formula & space group & functional & magnetic moment [μB/atom] \\
\hline
Sr$_2$FeAl$_3$O$_8$ & P2$_1$ & r2SCAN+U & 0.00 \\
RhPt$_2$Ag & P4/mmm & r2SCAN meta-GGA & 0.44 \\